First-principles data

## monoclinic Cs3TlIn2Br6 (space group C2/m)
r2SCAN+rVV10 results
hole mass (at 14° from a): 2.3 m_e
hole mass (along b): 3.4 m_e
hole mass (at 14° from the normal to the ab plane): 11 m_e

## C14H16 (space group P-1)
r2SCAN+rVV10 results
hole mass (at 10° from [01−1]): 8.5 m_e
hole mass (at 10° from [011]): 24 m_e
hole mass (at 7° from a): 34 m_e

## orthorhombic ZrP2S7 (space group Fddd)
r2SCAN+rVV10 results
hole mass (along c): 1.9 m_e
hole mass (along a): 2.2 m_e
hole mass (along b): 3.4 m_e

## orthorhombic RbAuS (space group Cmcm)
r2SCAN+rVV10 results
hole mass (along c): 0.58 m_e
hole mass (along a): 1.4 m_e
hole mass (along b): 3.4 m_e

## monoclinic SrNi(CN)4·5H2O (space group C2/m)
r2SCAN+rVV10 results
hole mass (along c): 0.91 m_e

## hexagonal La9Sb16Br3 (space group P6_3/m)
r2SCAN+rVV10 results
hole mass (in the ab plane): 5.1 m_e
hole mass (along c): 0.40 m_e

## monoclinic calcium metavanadate (space group C2/m)
DFT (r2SCAN) results
hole mass (at 14° from the normal to the ab plane): 4.1 m_e
hole mass (along b): 5.0 m_e
hole mass (at 14° from a): 9.6 m_e

## BaZnO2 (space group Pnma)
DFT (r2SCAN) results
hole mass (along b): 3.1 m_e
hole mass (along a): 3.1 m_e
hole mass (along c): 4.5 m_e